DFT results

| Crystal | Space group | Method | Surface formation energy [J m⁻²] |
|---|---|---|---|
| (201) MnFe6Co2 surface | C2/m | DFT-r2SCAN | 2.5 |